First-principles data

hexagonal V2CGe (space group P6_3/mmc) by rVV10 (remark: doubtful: it includes the strain energy of another functional's geometry) => enthalpy of formation -0.43 eV/atom
In4Ga2P3As3 (space group Cm), -2.25% uniaxial strain along [001] by GGA-PBEsol => longest P–neighbour distance in the first coordination sphere 2.544 angstrom, mean transverse strain ε_trans 0.591 %
tetragonal VTaS5 (space group I4mm) by PET-OMAD-S (machine-learned potential) => mean atomic volume 30.8 A^3/atom
monoclinic GeSi2N4 (space group Cc) by mBJ => calculated band gap 4.67 eV
tetragonal RuPdEuAs2 (space group P4/nmm) by MACE-MPA-0 (machine-learned potential) => enthalpy of formation -0.74 eV/atom
CuPt-ordered In0.5Ga0.5Sb (space group R3m), -0.75% biaxial strain in the (0001) plane by HSE => calculated band gap 0.00 eV [experimental value: unstrained In0.5Ga0.5Sb (alloy, F-43m): band gap = 0.43 eV]
tetragonal barium iron niobate (space group P4/mmm) by GGA-PBEsol (remark: not the ground state) => mean atomic volume 13.2 A^3/atom
rhombohedral NbTaAg2O6 (space group R3), +4.5% biaxial strain in the (0001) plane by optB86b-vdW => average electron effective mass 0.82 m0
NbMoSe2S2 (space group P3m1), -1% uniaxial strain along [1-100] by PBE+D3(BJ) => average DOS within approximately ±0.2 eV of the Fermi level 0.466 states/eV per atom, strain energy 1.135 meV per atom, uniaxial tensile stress (negative in compression) -1.700 GPa
WMoSe6 (space group Pmma), at 1 GPa by GFN1-xTB (tight binding) (remark: doubtful: it relaxed to a cell whose proportions differ from the given one's by over 8%) => mean atomic volume 30.5 A^3/atom
orthorhombic MoW2O9 (space group Cmmm), +1% uniaxial strain along [010] by GGA-PBEsol => calculated band gap 0.23 eV
rhombohedral potassium lutetium sulfide (space group R-3m), at 2 GPa by HSE06@PBE => calculated lowest direct bandgap 4.250 eV
trigonal MgGe2SnTe5 (space group P3m1) by GGA-PBE (remark: doubtful: it includes the strain energy of another functional's geometry) => enthalpy of formation -0.22 eV/atom
orthorhombic ordered SnS1.5Se0.5 (space group Imm2), +1.2% uniaxial strain along [100] by GGA-PBEsol => strain energy 0.587 meV per atom, uniaxial tensile stress (negative in compression) 0.790 GPa
monoclinic CrMo3N4 (space group C2/m), at 10 GPa by r²SCAN => magnetic moment per atom 0.00 Bohr magnetons per atom
Hf4CN3 (space group Cmmm), +3% biaxial strain in the (100) plane by DFT-LDA => average DOS within approximately ±0.2 eV of the Fermi level 0.271 states/eV per atom